Simulation summary

Formula, Space group, Theory, Result
K2SrSnCl6, R3, r2SCAN+rVV10, electron mass (in the ab plane) 1.8 m_e; electron mass (along c) 4.3 m_e
NH4Li(NH3)4PNH2S3·NH3, #2, r2SCAN+rVV10 shifted to the HSE06 gap, refractive index at 589 nm (at 28° from a) 1.71; refractive index at 589 nm (at 26° from c) 1.80; refractive index at 589 nm (nearly perpendicular to the ac plane) 1.81
Na4SeO5, #2, r²SCAN, elastic constant (C44) 36.6 GPa; elastic constant (C55) 32.1 GPa; elastic constant (C66) 34.6 GPa; elastic constant (C14) -5.0 GPa; elastic constant (C15) -5.7 GPa; elastic constant (C16) -4.9 GPa
Ca3Mo2Si3O12, Ia-3d, r2SCAN+U, "electrons per atom (filled shells, Mo 4d) 4.1; band centre from the valence band top (filled shells, Mo 4d) -2.75 eV; electrons per atom (filled shells, Si 3p) 0.9; band centre from the valence band top (filled shells, Si 3p) -5.64 eV; electrons per atom (filled shells, O 2p) 5.2; band centre from the valence band top (filled shells, O 2p) -4.02 eV"
C8H4CuN2O4, #62, r2SCAN+rVV10, mean spins with what they induce (Cu) 1 μB
Ta2NiTe7, #12, r2SCAN+rVV10, states at the Fermi level per eV per atom of its element (Ni 3d) 0.071; states at the Fermi level per eV per atom of its element (Ta 5d) 0.23; states at the Fermi level per eV per atom of its element (Te 5s) 0.003; states at the Fermi level per eV per atom of its element (Te 5p) 0.12
Ta7P4, C2/m, r²SCAN, plasma frequency 2.63 eV; rms Fermi velocity 2.96 ×10⁵ m/s; resistivity times mean free path 22.6 ×10⁻¹⁶ Ω m²; lowest plasma frequency 2.50 eV; highest plasma frequency 2.89 eV; resistivity times mean free path along best axis 19.5 ×10⁻¹⁶ Ω m²
PdPt3In2Te6, #164, r2SCAN+rVV10, elastic constant (C11) 116 GPa; elastic constant (C12) 42.5 GPa; elastic constant (C13) 41.7 GPa; elastic constant (C33) 73.8 GPa; elastic constant (C44) 30.7 GPa; elastic constant (C14) 16.7 GPa
Sc6CS2, #14, r²SCAN, formation energy -1.10 eV/atom
Li6BrCl5, #12, r²SCAN, "electrons per atom (filled shells, Br 4p) 5.7; band centre from the valence band top (filled shells, Br 4p) -0.93 eV; electrons per atom (filled shells, Cl 3p) 5.8; band centre from the valence band top (filled shells, Cl 3p) -1.63 eV"
Zr5RuRh4, #123, r²SCAN, formation energy -0.78 eV/atom
Sc6FeAs2, #189, r²SCAN, absorption of a small sphere in water (400 to 700 nm) 17 μm²/μm³; absorption of a small sphere in water (700 to 1350 nm) 6.3 μm²/μm³
NaTlAl2Cl8, #148, r2SCAN+rVV10, volume 25.9 Å³/atom
CaPd6Ag6, #71, r²SCAN, reflectance (450 nm) 50 %; reflectance (550 nm) 53 %; reflectance (633 nm) 59 %; reflectance (650 nm) 60 %
Zr7Zn, #123, r²SCAN, unscreened plasma energy of free electrons 3.28 eV; least unscreened plasma energy over polarisations 2.96 eV; lowest plasmon 16.37 eV; plasmonic quality −ε1/ε2 at 633 nm 0.41; sunlight absorbed by an opaque piece 35 %; daylight through a 10 nm film 22 %
PbMgSn2Cl8, #10, r2SCAN+rVV10, energy above hull 77 meV/atom; cohesive energy 3.32 eV/atom; density 3.71 g/cm³; formation energy with spin-orbit coupling -1.424 eV/atom